Simulation summary

1. O1-NiO2 in P-3m1, -1.6% uniaxial strain along [1-100]: rVV10 (remark: doubtful: it relaxed to a cell whose proportions differ from the given one's by over 8%) hole effective mass (harmonic mean over directions) 3.055 m0, strain-induced change in total energy 2.487 meV/atom, axial stress under uniaxial loading (tensile positive) -4.967 GPa
2. ScGaH4F2 in I4/mmm, no. 139: EV93 (remark: doubtful) hole effective mass (harmonic mean over directions) 0.596 m0
3. Zn2PN3 in Cmc2_1, no. 36, uniaxial strain ∥ [100]: +1.2%: GLLB-SC hole effective mass (harmonic mean over directions) 0.873 m0
4. CsKCa2P2 in P4mm, no. 99: LDA+SOC hole effective mass (harmonic mean over directions) 0.638 m0, G_Hill 9.16 GPa, Young's modulus (Voigt–Reuss–Hill average) 24.77 GPa, C11 54.53 GPa, C12 8.63 GPa
5. Ag2AlGaSe4 in I-4: PBEsol hole effective mass (harmonic mean over directions) 0.221 m0, G_Hill 18.44 GPa, Young's modulus (Voigt–Reuss–Hill average) 50.28 GPa, C11 80.00 GPa, C12 54.37 GPa
6. CO2 in Pbcn, no. 60, at a pressure of 4 GPa: HISS (remark: doubtful) hole effective mass (harmonic mean over directions) 2.138 m0
7. KFeAlH6 in P312, no. 149: TASK (remark: doubtful) hole effective mass (harmonic mean over directions) 8.249 m0
8. ScPb2TaO6 in P4/mmm, no. 123, at a pressure of 8 GPa: r²SCAN (remark: doubtful) hole effective mass (harmonic mean over directions) 0.493 m0
9. CaGaF5 in C2/m: PBEsol (remark: doubtful: it relaxed to a cell whose proportions differ from the given one's by over 8%) hole effective mass (harmonic mean over directions) 6.534 m0
10. InAl5As5Sb in Cm, no. 8: PBEsol hole effective mass (harmonic mean over directions) 0.193 m0
11. Rb2AgBr7 in I4/mmm, no. 139: LAK hole effective mass (harmonic mean over directions) 0.408 m0
12. XeF2 in I4/mmm, -0.75% uniaxial strain along [001]: rVV10 hole effective mass (harmonic mean over directions) 1.396 m0, strain-induced change in total energy 0.181 meV/atom, axial stress under uniaxial loading (tensile positive) -0.378 GPa
13. Zn4SeTe2S in Cm, no. 8, +1.6% strain along [001], no Poisson relaxation: optB88-vdW hole effective mass (harmonic mean over directions) 0.255 m0, strain-induced change in total energy 1.812 meV/atom, axial stress under uniaxial loading (tensile positive) 1.452 GPa
14. Fr2KInCl6 in Fm-3m, no. 225: AK13 (remark: doubtful) hole effective mass (harmonic mean over directions) 4.828 m0
15. Sr3Nb2O8 in R-3m, no. 166: HSE06 (remark: doubtful) hole effective mass (harmonic mean over directions) 2.096 m0
16. NaP3O4Br2 in Amm2, no. 38: PBEsol hole effective mass (harmonic mean over directions) 0.879 m0
17. ordered Al0.5Ga1.5O3 in R3, no. 146: r²SCAN hole effective mass (harmonic mean over directions) 1.458 m0
18. YLuAl2O6 in P-3m1, no. 164, +2% strain along [1-100], no Poisson relaxation: revTPSS hole effective mass (harmonic mean over directions) 1.186 m0, strain-induced change in total energy -1.313 meV/atom, axial stress under uniaxial loading (tensile positive) 5.356 GPa
19. TiSnPtSe6 in Cm, no. 8: mBEEF (remark: doubtful) hole effective mass (harmonic mean over directions) 0.538 m0
20. K4Na2SbBi in P-6m2, no. 187: WC (remark: doubtful: the gap is so narrow that the bands may be inverted) hole effective mass (harmonic mean over directions) 0.330 m0
21. SrO in Pm-3m, at 10 GPa: TASK (remark: doubtful) hole effective mass (harmonic mean over directions) 0.908 m0
22. C6H4F4Br2P2 in P-1, no. 2: LDA hole effective mass (harmonic mean over directions) 1.762 m0
23. C14H12Cl6Si2 in P-1, at 1.5 GPa: GLLB-SC (remark: doubtful) hole effective mass (harmonic mean over directions) 3.345 m0
24. ordered Mo0.5W0.5O3 in P4mm, no. 99, uniaxial strain ∥ [110]: -0.8%: PBEsol (remark: doubtful: two programs disagree under PBEsol) hole effective mass (harmonic mean over directions) 2.097 m0